Simulation summary

- Si, Sn-N pair (Sn_Si–Nᵢ), charge state -1: DFT (r2SCAN) (remark: such values missed their lab check; one k-point can split like atoms by about 0.3 eV; the frozen core may make Si's shifts 10 to 20% too large) Si 2p XPS binding energy shift from the pristine host (initial-state approximation, one atom 1.1 Å away from the defect center) 0.22 eV, Si 2p XPS binding energy shift from the pristine host (initial-state approximation, one atom 2.6 Å away from the defect center) -0.41 eV, initial-state Si 2p core-level binding-energy shift relative to the perfect crystal, averaged over 2 atoms 3.0 Å from the defect center -0.32 eV, initial-state Si 2p core-level binding-energy shift relative to the perfect crystal, averaged over 2 atoms 3.4 Å from the defect center -0.55 eV, initial-state Si 2p core-level binding-energy shift relative to the perfect crystal, averaged over 2 atoms 3.6 Å from the defect center -0.29 eV, Si 2p XPS binding energy shift from the pristine host (initial-state approximation, one atom 3.7 Å away from the defect center) 0.10 eV
- 4H-SiC in P63mc, interstitial C next to interstitial N, 4H polytype, charge -1, on the C site with 4 Si at 1.89 Å: DFT (r2SCAN) (remark: such values missed their lab check; the frozen core may make Si's shifts 10 to 20% too large) Si 2p XPS binding energy shift from the pristine host (initial-state approximation, one atom 3.3 Å away from the defect center) -0.71 eV